First-principles data

hydroxylated wurtzite ZnO(0001) surface with 5.6 OH per nm² in bridge sites, surface O atom (bonded to Zn, and to Zn of the adsorbate; accepting an H bond from O; 0.7 Å above the adsorbate-free surface's top heavy atom) beside the adsorbed product of the step O-ZnEt* + H2O2 → O-Zn(OEt)* + H2O (earlier: ZnEt2 binds at O-H and loses Et as C2H6), areal coverage of 0.92 per square nanometer by HSE06 ΔSCF on r²SCAN+rVV10 geometries (remark: its lab check passed, but had no case like this; the slab has an unscreened polarization field; the slab's own field lowers the top's lines by roughly 0.2 eV against the substrate's; the product may have lower forms) => O 1s binding energy (referenced to the vacuum level of the adsorbate-free surface, calibrated to one measured line) 531.42 eV, ΔBE(O 1s) vs. the substrate peak -1.69 eV
As dangling bond (backed by two Ga and one As) with added OH near the interface of Al2O3 on As-terminated GaAs(001), 1.2 Å deep in GaAs, measured from interface 2, its As-terminated (001) bottom face adjoining Al2O3 by TASK (remark: one site in one model; shallow levels aren't counted; a lower structure may be missing; the passivant doesn't stay bonded at the defect; the defect moves or rebonds away from this site; its depth differs with its charge) => stable charge from the valence band maximum to the conduction band minimum of GaAs -2 e
Si(OSiH3)(SiH3)2-SiH3 + HF2⁻ reaction in water (Si-Si cleavage, cluster model of Si under native SiO_x), explicit solvation by 3 further H2O, 1 mol dm⁻³ etchant, by an associative mechanism by LC-ωPBE-D3(BJ)/SMD//B3LYP-D4 (remark: this method missed its lab check; in ωB97M-V/SMD it lies below a neighboring minimum, so is no barrier from that side) => G_rel of the second TS (Si–Si bond rupture, 25 °C, zero at the isolated reactants) 91.6 kJ/mol, G(TS3, 2 H transfers) − ΣG(isolated reactants) at 25 °C 92.8 kJ/mol
amorphous In-Ga oxide (In:Ga = 1:1), Ga atom (bonded to 5 O; 2.06 Å from the defect) at an O vacancy (charge +2; the missing O was bonded to 1 In and 2 Ga; nearest metals Ga at 2.1 Å, In at 2.3 Å, Ga at 2.4 Å, Ga at 3.0 Å and In at 3.5 Å) by DFT (r2SCAN) (remark: not checked against measurements; a learned potential made the glass; without the cell's charged background, about 0.2 eV higher per unit of positive charge; with the core hole its sign may differ) => initial-state Ga 1s binding energy relative to the average for gallium in the defect-free film 0.17 eV, initial-state chemical shift of the Ga 1s XPS binding energy from the same atom's defect-free value 0.19 eV
Si0.5Ge0.5(100), with OH on each dimer's Si and H on its Ge, on alternate sides of the row, etch step (*Ge)2(*GeH)Si(OH) + HF(g) + HF(g) → (*Ge)2SiF(OH) + *GeH2 + HF(g) (HF breaking the Si-Ge dimer bond, with a second HF as the proton's relay), at the Si that starts bonded to O at 1.66, Ge at 2.39, Ge at 2.39 and Ge at 2.46 Å, whose 2.46 Å bond breaks, 1.22 nm² cell by r²SCAN+rVV10 (remark: not checked against measurements; one random arrangement of the alloy) => energy change on co-adsorbing the two unreacted molecules (negative means bound) -1.43 eV, reaction energy from separated reactants to separated products -1.42 eV, ΔE_r for the most favorable site identified (isolated reactants → isolated products) -1.50 eV, adsorbed product complex energy with respect to the isolated reactants -1.92 eV, energy required to desorb the volatile reaction product 0.50 eV
amorphous In-Ga-Zn oxide (In:Ga:Zn = 1:3:6), O atom (bonded to 1 In and 3 Zn; 3.83 Å from the defect) at interstitial H (charge +1; as a hydroxyl; nearest metals Zn at 2.3 Å, Zn at 2.4 Å, Ga at 2.5 Å, Zn at 2.6 Å and Ga at 2.7 Å) by DFT (r2SCAN) (remark: not checked against measurements; a learned potential made the glass; without the cell's charged background, about 0.2 eV higher per unit of positive charge; with the core hole its sign may differ) => initial-state O 1s binding energy relative to the average for oxygen in the defect-free film 0.28 eV, initial-state chemical shift of the O 1s XPS binding energy from the same atom's defect-free value 0.13 eV
amorphous In-Zn oxide (In:Zn = 1:2), O atom (neighbours Zn at 1.88 Å (which has 4 O), In at 2.10 Å (5 O), In at 2.13 Å (5 O)), defect-free, quenched sample 4 by HSE06 ΔSCF on r²SCAN geometries (remark: not checked against measurements; a learned potential made the glass) => oxygen 1s core-level binding energy minus its mean value in the film without defects 0.09 eV
the aqueous oxidation of the Ge-Si bond of Ge(OH)3-SiH3 (a cluster model of SiGe) by H2O2 with F⁻, 3 further explicit waters, etchant at 1 mol/L, its parts already together, multistep oxidation by r²SCAN-D4/SMD//B3LYP-D4 (remark: this method missed its lab check; the change with temperature is unreliable; B3LYP-D4 and ωB97M-V disagree, so the saddle may be misplaced; ωB97M-V's barriers for Ge and SiGe are far above those from measured etch rates) => log10 of the pseudo-first-order Eyring rate constant per bond in s⁻¹ at 80 °C and 1 mol/L preassociated etchant 5.1
single In atom adsorbed on the pristine β-Si3N4(0001) surface by r²SCAN+rVV10 (remark: this method missed its lab check on metal adatoms; the surface is metastable, as it has a lower form; one such structure, met by chance) => adsorption energy relative to the gas-phase atom after incorporation into or restructuring of the surface -3.124 eV
otherwise H-terminated Si(110), band of the Ge-Si stretch of SiH2 bonded to Cl and Ge (one mode per cell) at the reacting site after the step SiH2Cl2(g) → SiH2Cl* + Cl* (at two bonded surface atoms (bare Si and bare Ge)), A_cell = 1.3 nm² by DFT (PBEsol) (remark: not checked against measurements; the product may have lower forms; less sure, as it couples to atoms that were held) => IR intensity per cell with the field normal to the surface 0.0 km/mol
ceria (CeO2) [Fm-3m], Pb on Ce's site by hybrid DFT (HSE06) => upper limit of the stable charge-state range 4 e, minimum stable charge q_min -2 e
clean Mo(110), band of the symmetric Mo-F stretch of F bonded to three Mo (one mode per cell) at the reacting site before the step F* + SiF3* → SiF4 (earlier: SiF4 dissociates at its bond to F), A_cell = 1.1 nm² by rev-vdW-DF2 => mean internuclear distance r of the bonds taking part in the stretch 2.195 Å
the aqueous cleavage of the Ge-Ge bond of GeH(GeH3)(OH)-GeH3 (a cluster model of germanium) by water (helped by NH3), 3 further explicit waters, etchant at 1 mol/L, associative path by ωB97M-V/SMD//B3LYP-D4 (remark: this method missed its lab check; ωB97M-V's barriers for Ge and SiGe are far above those from measured etch rates) => ΔG‡ at 25 °C (maximum rise in G from the reactants or any prior minimum) 116.0 kJ/mol, log₁₀(k_TST/s⁻¹) per bond (25 °C, [etchant] = 1 M) -7.5, log10 of the bimolecular Eyring rate constant per bond (L mol⁻¹ s⁻¹, 25 °C, dilute limit) -7.5
amorphous In-Zn oxide (In:Zn = 1:5), O atom (neighbours Zn at 1.96 Å (which has 4 O), Zn at 1.98 Å (4 O), Zn at 2.13 Å (4 O), In at 2.17 Å (5 O); 2.84 Å from the defect) at an O vacancy (charge 0; the missing O was bonded to 4 Zn; nearest metals Zn at 1.7 Å, Zn at 1.9 Å, Zn at 2.1 Å, Zn at 2.8 Å and Zn at 2.9 Å), 1 eV broadening, energy scale calibrated to ZnO's measured peak by r²SCAN with a full core hole (remark: such values missed their lab check; a learned potential made the glass; it may ionize in a larger cell) => O K-edge onset energy (σ = 0.25 Mb) 531.65 eV, center of mass of the O K-edge XAS spectrum between 528 and 548 eV 538.34 eV, O K-edge NEXAFS peak position (1st of 5) 532.8 eV, O K-edge absorption peak energy (2nd of 5 peaks) 534.2 eV, energy position of peak 3 of 5 in the O K-edge absorption spectrum 537.9 eV, 4th peak energy in O K-XANES (of 5 peaks) 543.0 eV
Ta4N5 [I4/m], Fe interstitial (Fe(i)) by RPBE on r²SCAN geometries (remark: not checked against measurements) => solution energy of Fe relative to bulk Fe 2.21 eV
alpha-GaN, Ca–vacancy defect pair (CaGa–VGa), N↑ − N↓ equivalent to 2 μB at q = -2 and 1 μB at q = -3 by DFT (r2SCAN) (remark: one charge is never the lowest (negative U); the pair isn't bound at some charges; such values missed their lab check) => energy released on relaxing charge state -2 from the equilibrium geometry of charge state -3 to its own 0.35 eV, S (q = -2, from the q = -3 geometry) 8.1, 1D effective phonon energy ħΩ, charge -2, -2/-3 CCD 31 meV, energy released on relaxing charge state -3 from the equilibrium geometry of charge state -2 to its own 0.42 eV, S (q = -3, from the q = -2 geometry) 9.2, 1D effective phonon energy ħΩ, charge -3, -2/-3 CCD 36 meV